Task: estimate the r2SCAN result for a (121) slab of orthorhombic Co1 Fe1 Zr1 [Imma, #74].
Answer: surface formation energy 2.3 J/m2

Q: What does r2SCAN give for a (100) slab of tetragonal Fe1 Ge3 La1 [I4mm, #107]?
A: The surface formation energy is 1.0 J/m2.